Computed values

triclinic indium gallium aluminum phosphide (InGa₄AlP₆) (space group P1), neutral native indium interstitial, 24-atom supercell, elemental reference states by PET-OMat-S (machine-learned potential) → formation energy 2.85 eV
GaAlN2 (space group P3m1), neutral Ga vacancy, 36-atom cell, from the pure elements by DFT (PBE) → formation energy 6.99 eV